* alpha-quartz SiO2 (P3221), As on Si's site next to B on Si's site, charge -1, spin 1/2, about C1 symmetry, nucleus: O with 1 B at 1.49 Å and 1 As at 1.77 Å, 1.77 Å from the atom with the most spin: DD-PBE0 on HSE06 geometries (remark: this charge is never the stable one) ¹⁷O hyperfine coupling (Axx + Ayy + Azz)/3 -75.2 MHz, anisotropic part b of the ¹⁷O hyperfine interaction (A∥ = a_iso + 2b) -52.6 MHz, quadrupolar coupling constant χ of oxygen-17 -7.91 MHz, net spin within the atom's Voronoi cell 0.281 electrons
* monoclinic HfO2 (P21/c, no. 14), Ni incorporated on the Hf sublattice, charge 0, spin 1, about C1 symmetry, nucleus: O with 3 Hf at 2.04 to 2.18 Å, 4.02 Å from the atom with the most spin: DD-PBE0 on HSE06 geometries (remark: the ground state is unsure) ¹⁷O hyperfine coupling (Axx + Ayy + Azz)/3 -4.91 MHz, anisotropic part b of the ¹⁷O hyperfine interaction (A∥ = a_iso + 2b) -4.15 MHz, quadrupolar coupling constant χ of oxygen-17 1.27 MHz, net spin within the atom's Voronoi cell 0.045 electrons